tetragonal Ba2IrO4 [I4/mmm], (100) plane strained biaxially by +1.6% / PET-MAD-S 1.6 (machine-learned potential) / total energy per atom referenced to zero strain 3.495 meV atom⁻¹ / mean biaxial stress (tension positive) 2.264 GPa
monoclinic CoPdNi2Si4 [Pm], (001) plane strained biaxially by +1.5% / PET-MAD-S 1.6 (machine-learned potential) / total energy per atom referenced to zero strain 4.843 meV atom⁻¹ / mean biaxial stress (tension positive) 3.896 GPa
rhombohedral YRhH6 [R-3m], -3% uniaxial strain parallel to [0001] / r2SCAN meta-GGA / total energy per atom referenced to zero strain 2.926 meV atom⁻¹ / longitudinal stress in uniaxial tension (+) or compression (−) -3.581 GPa
tetragonal CoCuAuNi2 [P4mm], (001) plane strained biaxially by +0.8% / EAM (force field) / total energy per atom referenced to zero strain 0.430 meV atom⁻¹ / mean biaxial stress (tension positive) 0.678 GPa
cubic HfOS [P213], +3% uniaxial strain parallel to [001] / r2SCAN meta-GGA / total energy per atom referenced to zero strain 6.803 meV atom⁻¹ / longitudinal stress in uniaxial tension (+) or compression (−) 4.710 GPa
rhombohedral GaP [R-3m], +1.5% shear, axes [11-20] and [1-100] / GFN1-xTB (tight binding) / total energy per atom referenced to zero strain 0.487 meV atom⁻¹ / shear stress component 0.453 GPa
Nb5Mn4Ru [P4/mmm], +3% biaxial strain in the (001) plane, other dimensions held / PET-OMat-S (machine-learned potential) / total energy per atom referenced to zero strain 37.88 meV atom⁻¹ / mean biaxial stress (tension positive) 13.15 GPa
orthorhombic Tl2PdF3Br [Amm2], +6.75% shear, axes [001] and [100] / PET-OMAD-S (machine-learned potential) / total energy per atom referenced to zero strain 2.153 meV atom⁻¹ / shear stress component 0.475 GPa
rhombohedral ordered Mg0.25Hg0.75S [R3m], (11-20) plane strained biaxially by +1.5% / SevenNet-0 (machine-learned potential) / total energy per atom referenced to zero strain 2.465 meV atom⁻¹ / mean biaxial stress (tension positive) 1.038 GPa
tetragonal Ti4W5 [I4/mmm], +3.6% uniaxial strain parallel to [100] / PET-MAD-S 1.6 (machine-learned potential) / total energy per atom referenced to zero strain 5.502 meV atom⁻¹ / longitudinal stress in uniaxial tension (+) or compression (−) 3.399 GPa
orthorhombic Au2Ag6Bi [Immm], +1.5% shear, axes [100] and [001] / r2SCAN meta-GGA / total energy per atom referenced to zero strain 0.488 meV atom⁻¹ / shear stress component 0.543 GPa
orthorhombic CsErCdTe3 [Cmcm], +1.5% uniaxial strain parallel to [001] / SevenNet-l3i5 (machine-learned potential) / total energy per atom referenced to zero strain 0.964 meV atom⁻¹ / longitudinal stress in uniaxial tension (+) or compression (−) 0.525 GPa